{"compound": "amorphous InGaZnO₄ quenched at 3 K/ps", "system": "O atom (neighbours Ga at 1.83 Å (which has 5 O), In at 2.11 Å (5 O), In at 2.20 Å (6 O)), defect-free quenched configuration #1", "method": "r²SCAN", "remark": "not checked against measurements; a learned potential made the glass", "initial-state contribution to the O 1s binding energy shift from the average over O atoms in the defect-free film [eV]": -0.86}